r2SCAN predicts that IrPtCu [#129] has a density ρ of 18.24 g/cm3, a mean nearest-neighbour distance of 2.595 angstrom, a lattice parameter a of 2.735 angstrom, a unit-cell parameter c of 10.97 angstrom and an average Ir-site bond length (12 nearest neighbors) of 2.721 angstrom.